We ran r²SCAN with spin–orbit coupling on Mg2PtSi [P63/mmc, hexagonal] (remark: The undoped crystal's own electrons and holes change the coefficient by 10 μV/K or more up to 10²¹ per cm³ at 300 K, up to 10²¹ at 600 K and up to 10²¹ at 900 K, and the second set's often at heavier doping and lower temperature too. Those values hang on the overlap, and on giving electrons and holes the same relaxation time. HSE06 gives these bands no gap) and found that its undoped conductivity over relaxation time (a, 300 K) is 530 ×10¹⁸ per Ω m s, its undoped conductivity over relaxation time (a, 600 K) is 530 ×10¹⁸ per Ω m s, its undoped conductivity over relaxation time (a, 900 K) is 530 ×10¹⁸ per Ω m s, its undoped conductivity over relaxation time (c, 300 K) is 80 ×10¹⁸ per Ω m s, its undoped conductivity over relaxation time (c, 600 K) is 82 ×10¹⁸ per Ω m s and its undoped conductivity over relaxation time (c, 900 K) is 87 ×10¹⁸ per Ω m s. We ran r²SCAN with spin–orbit coupling on Al2BiAs [I-42d, tetragonal] (remark: The undoped crystal's own electrons and holes change the coefficient by 10 μV/K or more up to 10¹⁸ per cm³ at 900 K, and the second set's often at heavier doping and lower temperature too. Those values hang on the gap, and on giving electrons and holes the same relaxation time. r2SCAN usually makes a gap too narrow. HSE06 gives these bands a gap of 1.08 eV) and found that its undoped conductivity over relaxation time (600 K) is 0.00043 ×10¹⁸ per Ω m s and its undoped conductivity over relaxation time (900 K) is 0.020 ×10¹⁸ per Ω m s.